DFT results

Mg₃HfBe₂B₂₆ (P1̄) was studied in r²SCAN+rVV10, where its modulus of rigidity equals 162 GPa and its tensile modulus equals 374 GPa.
Nb₂N₃ (P4₂/nmc) was studied in r2SCAN, where its modulus of rigidity equals 173 GPa and its tensile modulus equals 441 GPa.
PbBi₂S₄ (R3̄m) was studied in r2SCAN, where its modulus of rigidity equals 17 GPa and its tensile modulus equals 41 GPa.
La₃NBr₃ (I4₁32) was studied in r²SCAN+rVV10, where its modulus of rigidity equals 28 GPa and its tensile modulus equals 71 GPa.
NaRh₅In₄ (C2/m) was studied in PBEsol, where its modulus of rigidity equals 69 GPa and its tensile modulus equals 180 GPa.
Ga₈Al₇PbAs₁₆ (Fmm2) was studied in r2SCAN, where its modulus of rigidity equals 40 GPa and its tensile modulus equals 101 GPa.
ordered GaSb₀.₅P₀.₅ (I4̄2d) was studied in r²SCAN+rVV10, where its modulus of rigidity equals 45 GPa and its tensile modulus equals 111 GPa.
Within r2SCAN, MgAlIO6 (P42nm) is found to have a modulus of rigidity of 116 GPa and a tensile modulus of 287 GPa.
Within r2SCAN, Sc₆C₃Sb₂HF (P3m1) is found to have a modulus of rigidity of 67 GPa and a tensile modulus of 168 GPa.
Mg₃GeS₄ (Cmmm) was studied in r²SCAN+rVV10, where its modulus of rigidity equals 52 GPa and its tensile modulus equals 129 GPa.
Within r²SCAN+rVV10, SrCaSi (Pnma) is found to have a modulus of rigidity of 26 GPa and a tensile modulus of 63 GPa.
Within r2SCAN, Li2CaHf2N4 (R-3m) is found to have a modulus of rigidity of 134 GPa and a tensile modulus of 316 GPa.